We ran HSE06 on Er on C's site in C (Fd-3m) (remark: not converged with the cell's size; a charge may not be stable; the host's gap may be too narrow; not checked against measurements; 4f levels left out) and found that its transition level above valence band (+2/+1) is 0.17 eV and its transition level below conduction band (+2/+1) is 5.13 eV.
We ran G0W0 from r2SCAN + r2SCAN relaxation energies on an As interstitial (Asᵢ) in macedonite (TiPbO₃) (remark: a lower state may be missing; an unsure finite-size correction; the host's gap is unsure; not converged with the cell's size; not checked against measurements) and found that its transition level above valence band (+5/+3) is 0.92 eV.
We ran DD-r2SCAN on Fe substituting for Si (Fe_{Si}) in zinc-blende Si₀.₅Ge₀.₅ (F-43m, no. 216) (alloy with ordered site occupancy, spin-only moment 4 μ_B at charge state 0, 5 μ_B at charge state -1) (remark: the spin is unsure) and found that its transition level above valence band (0/-1) is 0.23 eV and its transition level below conduction band (0/-1) is 0.87 eV.
When a B interstitial (Bᵢ) in hafnon (HfSiO₄) is calculated with HSE06 (remark: a lower state may be missing; the host's gap may be too narrow; this method missed its lab check), the transition level above valence band (+3/+1) is 4.44 eV, the transition level below conduction band (+3/+1) is 2.78 eV, the transition level above valence band (+1/-1) is 5.22 eV and the transition level below conduction band (+1/-1) is 2.00 eV.
When Y on Hf's site in HfO2 (Pca21) (net spin 2 μB at charge +1 and 1 μB at charge 0) is calculated with r²SCAN (remark: the same atoms are lower as another defect; one charge would lose its carrier to a band; the host itself traps this carrier about as well; this method missed its lab check), the transition level above valence band (+1/0) is -0.12 eV and the transition level below conduction band (+1/0) is 5.05 eV.
In the lab, Si (Fd-3m) shows a defect level below the conduction band of 0.07 eV (single crystal, for Re, acceptor, DLTS). When a substitutional Re dopant (Re_{Si}) in diamond cubic Si (most favourable atomic arrangement for each defect charge) is calculated with HSE06, the transition level above valence band (0/-1) is 0.46 eV, the pressure coefficient of the transition level's height above the valence band (0/-1) is -8 meV/GPa and the pressure coefficient of the transition level's depth below the conduction band (0/-1) is -10 meV/GPa.
We ran HSE06 on an adatom of W on free-standing monolayer WS2 (2H) under 2% biaxial compression (remark: the same atoms are lower as another defect; a charge is only barely stable; such values missed their lab check) and found that its transition level above valence band (0/-1) is 2.55 eV, its transition level below conduction band (0/-1) is 0.00 eV and its transition level relative to the vacuum level (0/-1) is -3.49 eV.
We ran r²SCAN on nitrogen incorporated in place of oxygen in an amorphous oxide of In, Ga and Zn in the atomic ratio 4:2:3 (threefold O site in the pristine host, with Ga at 1.83 Å, Zn at 2.03 Å and In at 2.18 Å) (remark: a learned potential made the glass; not checked against measurements, and a related check on crystals missed; one site in one model) and found that its transition level above valence band (+1/-1) is 0.64 eV.
When Zr on Al's site next to a vacancy of Al in wurtzite AlN (P63mc) (in its lowest form at each charge) is calculated with r²SCAN (remark: not checked against measurements), the transition level above valence band (0/-1) is 1.44 eV, the pressure coefficient of the transition level's height above the valence band (0/-1) is -1 meV/GPa and the pressure coefficient of the transition level's depth below the conduction band (0/-1) is 43 meV/GPa.
We ran DD-r2SCAN on the O self-interstitial (Oᵢ) in low quartz (SiO₂) (most favourable atomic arrangement for each defect charge) (remark: not checked against measurements) and found that its transition level above valence band (0/-1) is 5.80 eV, its pressure coefficient of the transition level's height above the valence band (0/-1) is -40 meV/GPa and its pressure coefficient of the transition level's depth below the conduction band (0/-1) is 169 meV/GPa.
When an extra Ru atom in amorphous Si4O5N2 (mean over cells' lowest sites) is calculated with r²SCAN (remark: not checked against measurements; a learned potential made the glass), the transition level above valence band (+2/+1) is 0.38 eV, the transition level above valence band (+1/0) is 1.73 eV and the transition level above valence band (0/-1) is 2.85 eV.
When an extra Mo atom in amorphous SiBCN with 8% H (mean over cells' lowest sites) is calculated with PBEsol on r2SCAN geometries (remark: not checked against measurements; the glass is a bond-switching model; the guest binds to a flaw of the glass in some cells; this method may prefer other sites; charge or spin leaves the guest in some cells; inside a band), the transition level above valence band (+2/+1) is -0.12 eV.
We ran DD-RSH-CAM + a hydrogenic model with r2SCAN's band mass on a H interstitial (Hᵢ) in rutile SnO₂ (P4₂/mnm, no. 136) (remark: the host's gap may be too wide; this method missed its lab check) and found that its transition level above valence band (+1/0) is 4.12 eV and its transition level below conduction band (+1/0) is 0.03 eV.
When N on O's site in ZrSiO4 (I41/amd) (in its lowest form at each charge) is calculated with DD-r2SCAN (remark: not checked against measurements), the transition level above valence band (0/-1) is 3.29 eV, the pressure coefficient of the transition level's height above the valence band (0/-1) is 4 meV/GPa and the pressure coefficient of the transition level's depth below the conduction band (0/-1) is 23 meV/GPa.
We ran r2SCAN+rVV10 with spin–orbit coupling on Li adatom on a freestanding 2H-WSe₂ monolayer (remark: depends on the cell's size; a carrier spreads over the cell; such values missed their lab check) and found that its transition level above valence band (+1/0) is 1.02 eV, its transition level below conduction band (+1/0) is 0.39 eV, its transition level relative to the vacuum level (+1/0) is -4.07 eV, its transition level above valence band (0/-1) is 1.80 eV, its transition level below conduction band (0/-1) is -0.39 eV and its transition level relative to the vacuum level (0/-1) is -3.29 eV.
We ran r²SCAN on S substituting for O (S_{O}) in α-Al₂O₃ (μ_tot(q = +5) = 1 μB, μ_tot(q = +4) = 0 μB) (remark: it has rearranged away from the named sites; an unsure charge correction; this method missed its lab check) and found that its transition level above valence band (+5/+4) is 0.35 eV and its transition level below conduction band (+5/+4) is 6.80 eV.